Calculations on the band of the bend of OH bonded to Hf and Si (mixed with the Si-O stretch of OH bonded to Si; bend of OH bonded to Si; the higher in wavenumber of 2 such; 2 modes per cell) at the reacting site before the step Hf-O-H* + SiCl4 → Hf-O-SiCl3* + HCl (earlier: HfCl4 binds at O-H and loses Cl as HCl, then H2O replaces the grafted group's Cl with OH, releasing HCl (three times)) on α-cristobalite SiO2(101) with 4.9 single silanols per nm² (1.6 nm² cell) with r²SCAN+rVV10 (remark: such values missed their lab check in r2SCAN+rVV10) yield an ω_harm (intensity-weighted mean) of 1004 cm⁻¹.